First-principles data

PdTe (palladium monotelluride) (Fm-3m, #225), (001)-plane biaxial strain: +1.5% / r2SCAN+rVV10 / density of states within about 0.2 eV of the Fermi level: 0.585 states/eV per atom / mean Fermi velocity: 9.860 10⁵ m/s / energy relative to the unstrained cell: 6.824 meV/atom / mean in-plane stress, positive in tension: 3.330 GPa
D019 WCo3, ferromagnetic / DFT-r2SCAN / density of states within about 0.2 eV of the Fermi level: 0.622 states/eV per atom / spin polarisation near the Fermi level: 13.30 % / largest spin moment on one atom: 0.572 μB
ScInB2N4 (P4/mmm) / WC / density of states within about 0.2 eV of the Fermi level: 0.215 states/eV per atom
MnNi5Fe2 (I4/mmm), -3% biaxial strain in the (001) plane / TM / density of states within about 0.2 eV of the Fermi level: 0.693 states/eV per atom / spin polarisation near the Fermi level: -19.91 % / largest spin moment on one atom: 3.197 μB
Fe5Co2Ni (F222, #22) / DFT-r2SCAN / density of states within about 0.2 eV of the Fermi level: 0.714 states/eV per atom / spin polarisation near the Fermi level: -67.23 % / largest spin moment on one atom: 2.855 μB
AuPd3 (Cmmm, #65), under an applied pressure of 4.5 GPa / DFT-PBEsol / density of states within about 0.2 eV of the Fermi level: 1.457 states/eV per atom / mean Fermi velocity: 2.831 10⁵ m/s
Sc2Mn4SiGeC2 (Amm2, #38), shear strain of +4.5% between the [100] and [001] directions / DFT-PBEsol / density of states within about 0.2 eV of the Fermi level: 0.639 states/eV per atom / spin polarisation near the Fermi level: 1.69 % / largest spin moment on one atom: 1.103 μB / energy relative to the unstrained cell: 5.916 meV/atom / shear stress: 3.342 GPa
MoNi2Zn (P4/mmm, #123) / WC / density of states within about 0.2 eV of the Fermi level: 0.690 states/eV per atom / mean Fermi velocity: 3.704 10⁵ m/s
V2Os (P-3m1, #164) / WC / density of states within about 0.2 eV of the Fermi level: 0.635 states/eV per atom / mean Fermi velocity: 4.885 10⁵ m/s
Zr4TiC2Se (P-6m2, #187) / DFT-PBEsol / density of states within about 0.2 eV of the Fermi level: 0.444 states/eV per atom / shear modulus (Hill average): 90.31 GPa / Young's modulus (Hill average): 222.0 GPa / elastic constant C11: 268.3 GPa / elastic constant C12: 75.79 GPa / elastic constant C13: 77.17 GPa
ScHfN (P-6m2, #187) / OFR2 / density of states within about 0.2 eV of the Fermi level: 0.372 states/eV per atom
Ag8Pd (P-3m1, #164) / vdW-DF-cx / density of states within about 0.2 eV of the Fermi level: 0.301 states/eV per atom
MnFe2Co4Pt2 (P3m1, #156), (0001)-plane biaxial strain: +2% / DFT-r2SCAN / density of states within about 0.2 eV of the Fermi level: 0.729 states/eV per atom / spin polarisation near the Fermi level: -55.47 % / largest spin moment on one atom: 3.349 μB
Ti (titanium) (P6/mmm, #191), +1% [0001] uniaxial strain, lateral dimensions fixed / rMS-RPBEl (remark: doubtful: the average over energy may be far from the value at the Fermi level itself, and can even change the other way) / density of states within about 0.2 eV of the Fermi level: 0.880 states/eV per atom
NbRu2Zn (Fm-3m) / LAK / density of states within about 0.2 eV of the Fermi level: 0.799 states/eV per atom / mean Fermi velocity: 3.844 10⁵ m/s
Mo2Al3 (I4/mmm, #139), (001)-plane biaxial strain: +1.2% / DFT-r2SCAN / density of states within about 0.2 eV of the Fermi level: 0.452 states/eV per atom / energy relative to the unstrained cell: 2.950 meV/atom / mean in-plane stress, positive in tension: 2.722 GPa
HfTiNbSn (P4mm, #99), (001)-plane biaxial strain: -1.6% / TASK / density of states within about 0.2 eV of the Fermi level: 0.571 states/eV per atom / mean Fermi velocity: 4.452 10⁵ m/s
Ag8Pb (I4/mmm) / DFT-r2SCAN (remark: doubtful) / density of states within about 0.2 eV of the Fermi level: 0.218 states/eV per atom
WPt5 (P4/mmm), at 20 GPa / DFT-PBEsol / density of states within about 0.2 eV of the Fermi level: 1.091 states/eV per atom
CsMoSeO6 (P312, #149) / SOGGA / density of states within about 0.2 eV of the Fermi level: 0.188 states/eV per atom
LaCuO3 (Pm-3m) / GW (G0W0@PBEsol) / density of states within about 0.2 eV of the Fermi level: 0.207 states/eV per atom
Zr4Pd5In (P4/mmm, #123), uniaxially strained by +2% along [110] / r2SCAN+D3(BJ) / density of states within about 0.2 eV of the Fermi level: 0.880 states/eV per atom
ZrNbO4 (R-3m), +2% uniaxial strain along [0001], other dimensions held / DFT-PBEsol / density of states within about 0.2 eV of the Fermi level: 1.035 states/eV per atom / energy relative to the unstrained cell: 3.700 meV/atom / uniaxial stress, positive in tension: 5.891 GPa
FeRhIr4 (Amm2) / SCAN / density of states within about 0.2 eV of the Fermi level: 1.016 states/eV per atom / spin polarisation near the Fermi level: 13.67 % / largest spin moment on one atom: 3.151 μB